DFT results

Pt-Ag compound Pt₄Ag₅ (I4/mmm) by SevenNet-l3i5 (machine-learned potential) => elastic constant C44 48.92 GPa, highest zone-centre vibration of the computed cell 155.5 cm⁻¹, Poisson's ratio (Hill average) 0.408, longitudinal speed of sound in a polycrystal 3.602 km/s, transverse speed of sound in a polycrystal 1.420 km/s, elastic Debye temperature 186.9 K
Nb3Cr3C (Fd-3m), Sc substituting for Nb, 1 in 12 by HSE06 => density of states within about 0.4 eV of the Fermi level 0.434 states/eV per atom
tantalum niobium chromium nitride (Ta₂Nb₂CrN₅) (I4mm), (110) slab, slab thickness = 4.3 Å by BEEF-vdW (remark: not the ground state) => magnetic moment 0.2 μB/atom
La₆Al₂NO (Fm-3m), zinc atom occupying an aluminum lattice site, sublattice concentration 1/8 by HSE06 => density of states within about 0.4 eV of the Fermi level 0.445 states/eV per atom
Hf-Ni compound Hf₂Ni (I4/mcm) by PET-OMat-S (machine-learned potential) => formation energy -0.3 eV/atom
MgZrN2 (I41/amd) by TM => theoretical band gap 0.6 eV
Ti-Ru compound Ti₅Ru₃, (110) thin film, ca. 9 Å thick, outermost ruthenium exchanged for manganese by HSE06 => density of states within about 0.2 eV of the Fermi level 0.550 states/eV per atom
Ti-Pd-Sn compound Ti₂Pd₂Sn (R-3m) by r2SCAN+SOC => density of states within about 0.2 eV of the Fermi level 0.507 states/eV per atom, largest spin moment on one atom 0.834 μB, largest orbital moment on one atom, in size 0.002 μB
Cu3Ge (I4/mmm), (100) surface, 11.0 Å film by r2SCAN+SOC => work function 4.7 eV [expt.: Cu3Ge (ε1, orthorhombic, Pmmn): work function = 4.47 eV (film, epitaxial on c-plane sapphire, average, calibrated against HOPG, KPFM)]
ordered ZnSn₀.₅Ge₀.₅As₂(100) surface (I-4), slab thickness = 8.6 Å by PBEsol => electron affinity 4.7 eV
MgSe2 (Pnnm), neutral Se-on-Mg antisite, 24-atom cell by r2SCAN+D3(BJ) => theoretical widest gap near the Fermi level 0.449 eV, theoretical gap between filled and empty levels 0.449 eV
calcium scandium oxide (CaSc₂O₄) (Cmcm), yttrium atom occupying a calcium lattice site, sublattice concentration 1/6 by LDA (remark: doubtful: it includes the strain energy of another functional's geometry) => substitution energy -0.6 eV
Lu-Au-Sn compound Lu₂Au₂Sn (P4₂/mnm), (101) slab, slab thickness = 10.5 Å by SevenNet-0 (machine-learned potential) => surface energy 0.7 J/m2
titanium iron cobalt antimonide (Ti₂FeCoSb₂) (P-4m2) by PBEsol+DMFT => largest lasting moment of a d shell in the paramagnet 0.932 μB, largest instantaneous moment of a d shell 1.853 μB
rubidium lithium fluoride (RbLi₂F₃) (I4/mmm), (100) slab, slab thickness = 7.7 Å by r²SCAN => ionization potential 7.2 eV
Zr-Al compound Zr₅Al₄ (P6₃/mcm), indium atom occupying an aluminum lattice site (13-fold site), sublattice concentration 1/16 by r²SCAN => density of states within about 0.4 eV of the Fermi level 0.800 states/eV per atom
Mg-Pd-Au compound Mg₂PdAu₈ (C2/m), (110) slab, slab thickness = 3.9 Å by PBEsol => surface energy 1.3 J/m2
V-Ir-Pt compound V₂Ir₃Pt₃ (P-6m2), neutral platinum on the vanadium site (site 2 of 2), cell size N_atoms = 24 by PBEsol => density of states within about 0.4 eV of the Fermi level 0.930 states/eV per atom
CdInPS (R3m), (11-20) surface, 4.1 Å film by HSE06 => electron affinity 3.3 eV
IrAsTe (Pmn21), (100) surface, 13.8 Å film by LDA => work function 5.1 eV
D0c Pt₃Al, tantalum atom occupying an aluminum lattice site, sublattice concentration 1/8 by HSE06 => substitution energy -0.5 eV
Hg2ZnTe3 (P3m1), Sb substituting for Hg (site 1 of 2), 1 in 8 by r²SCAN => lattice constant a 4.526 Å, lattice constant c 11.48 Å, mean distance from the doped site to its 4 nearest neighbours 3.019 Å, change in volume per atom 2.521 %
ordered Zr₀.₅Ti₀.₅SeTe (Pm), free-standing 2D crystal, 2-layer slab by vdW-DF2 => density of states within about 0.2 eV of the Fermi level 0.284 states/eV per atom
Ge₂BiInTe₅ (P3m1), neutral vacancy on the tellurium sublattice (site 4 of 5), 36-atom simulation cell, with respect to the elemental phases by MACE-MPA-0 (machine-learned potential) (remark: doubtful: it includes the strain energy of another functional's geometry) => formation energy 1.2 eV